First-principles data

According to DFT-r2SCAN, Al on the Ti site at the (131) twin boundary in C54 TiSi2 (replacing Ti at 2.6 Å from the GB plane, one solute per 0.73 nm² of boundary, axes chosen so that a < b < c) (remark: not checked against measurements) has a segregation energy E_seg (zero: solute substituting in bulk TiSi2, negative: bound) of -0.04 eV.